Calculated properties

Calculations on a-In-Si-O (In:Si = 14:1) containing an H_i defect (electron chemical potential at the CBM, ½H2 as the reservoir) with HSE06 (remark: a learned potential made the glass; not checked against measurements) yield a site-to-site standard deviation of the formation energy in charge state +1 of 0.16 eV and an RMS deviation of the formation energy from its site average (q = -1, q = -1 limited to hydride configurations) of 0.30 eV.
With HSE06, we obtain for an O vacancy holding one H in amorphous Al-Sn-Zn oxide (Al:Sn:Zn = 1:2:4) (Fermi level at the conduction band minimum, against ½O2 and ½H2) (remark: a learned potential made the glass; not checked against measurements) a site-to-site standard deviation of the formation energy in charge state +1 of 0.19 eV.
Calculations on interstitial H in amorphous In-Si oxide (In:Si = 5:1) (Fermi level at the conduction band minimum, against ½H2) with r²SCAN (remark: a learned potential made the glass; not checked against measurements; some of its traps are shallow in r2SCAN, and may ionise in a larger cell) yield a site-to-site standard deviation of the formation energy in charge state -1 of 0.43 eV.